First-principles data

We ran r2SCAN+rVV10 on Ce3 Hf1 K3 Se8 (space group R3̄m) and found that its V_zz at the K nucleus is -1.38 ×10²¹ V/m², its η_Q(K) is 0.10, its absolute value of the nuclear quadrupole coupling constant of potassium is 2.01 MHz, its max. NQR freq. (K) is 1.01 MHz, its V_zz at the Hf nucleus is 0.62 ×10²¹ V/m² and its η_Q(Hf) is 0.00.
When C₂₈H₄₆Li₂N₄ (space group P1̄) is calculated with r2SCAN+rVV10, the V_zz at the Li nucleus is 0.19 ×10²¹ V/m², the η_Q(Li) is 0.35, the absolute value of the nuclear quadrupole coupling constant of lithium is 0.184 MHz and the max. NQR freq. (Li) is 0.094 MHz.
We ran DFT (r2SCAN) on Au6 Ca1 Sn2 (space group P4/mmm) and found that its V_zz at the Ca nucleus is -0.50 ×10²¹ V/m², its η_Q(Ca) is 0.00, its absolute value of the nuclear quadrupole coupling constant of calcium is 0.494 MHz, its max. NQR freq. (Ca) is 0.106 MHz, its V_zz at the Sn nucleus is 5.86 ×10²¹ V/m² and its η_Q(Sn) is 0.00.
When Ni1 Pt2 Sc2 (space group Immm) is calculated with DFT (r2SCAN), the V_zz at the Sc nucleus is -2.84 ×10²¹ V/m², the η_Q(Sc) is 0.03, the absolute value of the nuclear quadrupole coupling constant of scandium is 15.1 MHz, the max. NQR freq. (Sc) is 3.24 MHz, the V_zz at the Ni nucleus is 4.66 ×10²¹ V/m² and the η_Q(Ni) is 0.20.
When F6 Ge2 Mn1 (space group C2/c) is calculated with r2SCAN+U, the V_zz at the Mn nucleus is -2.69 ×10²¹ V/m², the η_Q(Mn) is 0.21, the absolute value of the nuclear quadrupole coupling constant of manganese is 21.5 MHz, the max. NQR freq. (Mn) is 6.38 MHz, the V_zz at the Ge nucleus is -19.6 ×10²¹ V/m² and the η_Q(Ge) is 0.56.
When Ag4I2BrCl (space group I-42m) is calculated with r2SCAN+rVV10, the V_zz at the Ag nucleus is 7.33 ×10²¹ V/m², the η_Q(Ag) is 0.14, the V_zz at the I nucleus is -11.8 ×10²¹ V/m², the η_Q(I) is 0.00, the absolute value of the nuclear quadrupole coupling constant of iodine is 196 MHz and the max. NQR freq. (I) is 58.7 MHz.
When Ag4 F4 S1 (space group C2/m) is calculated with DFT (r2SCAN), the V_zz at the S nucleus is 3.13 ×10²¹ V/m², the η_Q(S) is 0.59, the absolute value of the nuclear quadrupole coupling constant of sulfur is 5.24 MHz and the max. NQR freq. (S) is 2.77 MHz.
We ran DFT (r2SCAN) on SrPtZn2Sn (space group Imm2) and found that its V_zz at the Sr nucleus is 4.69 ×10²¹ V/m², its η_Q(Sr) is 0.00, its absolute value of the nuclear quadrupole coupling constant of strontium is 34.6 MHz, its max. NQR freq. (Sr) is 5.76 MHz, its V_zz at the Sn nucleus is -8.36 ×10²¹ V/m² and its η_Q(Sn) is 0.69.